HSE run on monoclinic HfO2 (P21/c), C on O's site next to Ti on Hf's site, charge -1, spin 1/2, on the O site with 4 Hf at a mean 2.20 Å, about C1 symmetry, nucleus: O with 3 Hf at 2.11 to 2.18 Å and 1 Ti at 2.31 Å, 2.55 Å from the atom with the most spin (remark: this charge is never the stable one) finished: ¹⁷O A-tensor eigenvalue of smallest magnitude = -17.8 MHz, ¹⁷O HFC principal value Aii (second largest in magnitude) = -18.4 MHz, ¹⁷O A-tensor eigenvalue of largest magnitude = -48.6 MHz, core correction A1c to the ¹⁷O Fermi-contact hyperfine coupling = 8.03 MHz
transition-state theory on HSE06-D3(BJ)//r2SCAN+rVV10 with a ωB97M-V cluster correction run on bare α-quartz SiO2(0001) closed by siloxane bridges, etch step (*O)2SiF2 + HCl(g) → (*O)SiClF2 + *OH (HCl breaking the Si-O back bond; once the site has reacted with 2 HF), 1.44 nm² cell (remark: r2SCAN+rVV10 missed its lab check on barriers) finished: log₁₀[r(1 Torr, 25 °C)/s⁻¹] for reaction from the gas phase (r per free site) = -17.0, log₁₀[r(1 Torr, 250 °C)/s⁻¹] for reaction from the gas phase (r per free site) = -8.8, log₁₀[r(1 Torr, 600 °C)/s⁻¹] for reaction from the gas phase (r per free site) = -4.3, common logarithm of the rate coefficient in s⁻¹ for crossing the barrier from the adsorbed state at 25 °C = -11.4, common logarithm of the rate coefficient in s⁻¹ for crossing the barrier from the adsorbed state at 250 °C = -1.8